Computed values

Q: What does r2SCAN+rVV10 give for Sr6Ge2NS in P2_1/c?
A: The electrons per atom (filled shells, Ge 4s) is 1.7, the band centre from the Fermi level (filled shells, Ge 4s) is -6.99 eV, the electrons per atom (filled shells, Ge 4p) is 4.1, the band centre from the Fermi level (filled shells, Ge 4p) is -0.58 eV, the electrons per atom (filled shells, N 2p) is 4.9 and the band centre from the Fermi level (filled shells, N 2p) is -1.23 eV.

Q: What does r2SCAN+U give for Np3MgK2O12 in P-1?
A: The electrons per atom (filled shells, O 2p) is 4.5 and the band centre from the valence band top (filled shells, O 2p) is -2.38 eV.

Q: What does r2SCAN give for Sn4Rh3NiBa2 in P-4m2?
A: The electrons per atom (filled shells, Ba 5p) is 6.0, the band centre from the Fermi level (filled shells, Ba 5p) is -13.31 eV, the electrons per atom (filled shells, Ni 3d) is 9.0, the band centre from the Fermi level (filled shells, Ni 3d) is -1.52 eV, the electrons per atom (filled shells, Rh 4d) is 8.6 and the band centre from the Fermi level (filled shells, Rh 4d) is -2.14 eV.

Q: What does r2SCAN give for Eu2GeS4 in P21?
A: The electrons per atom (filled shells, Eu 5d) is 1.3, the electrons per atom (filled shells, Eu 4f) is 6.9, the band centre from the valence band top (filled shells, Eu 4f) is -0.20 eV, the electrons per atom (filled shells, Ge 4s) is 1.1, the band centre from the valence band top (filled shells, Ge 4s) is -11.85 eV and the electrons per atom (filled shells, Ge 4p) is 2.2.